Simulation summary

Q: What does PBEsol give for a (100)-oriented surface of α-niobium subcarbide (space group Pnma) (film thickness 16.3 Å)?
A: The density of states within about 0.2 eV of the Fermi level is 0.548 states/eV per atom.

Q: What does WC give for the (001) surface of C54 TiGe2 (space group Fddd) (11.0 Å film)?
A: The density of states within about 0.2 eV of the Fermi level is 0.757 states/eV per atom.

Task: estimate the PBE result for a (100)-oriented surface of tetragonal WMoN (space group I-4m2) (film thickness 6.3 Å).
Answer: density of states within about 0.2 eV of the Fermi level 0.607 states/eV per atom

Task: estimate the LDA result for rock-salt ZrC (space group Fm-3m).
Answer: density of states within about 0.2 eV of the Fermi level 0.155 states/eV per atom and mean Fermi velocity 5.581 10⁵ m/s

Task: estimate the WC result for the (110) surface of Ni2ZnCu (space group Fm-3m) (8.0 Å film) (remark: doubtful).
Answer: density of states within about 0.2 eV of the Fermi level 0.569 states/eV per atom

Q: What does PBEsol give for a (0001)-oriented surface of rhombohedral Li3Ga2 (space group R-3m) (film thickness 9.2 Å)?
A: The density of states within about 0.2 eV of the Fermi level is 0.481 states/eV per atom.

Task: estimate the PBE result for tetragonal Si3C2Ge (space group I-4m2).
Answer: density of states within about 0.2 eV of the Fermi level 0.184 states/eV per atom

Q: What does revPBE give for the (001) surface of Pd2Au (space group Cmcm) (7.9 Å film)?
A: The density of states within about 0.2 eV of the Fermi level is 1.247 states/eV per atom.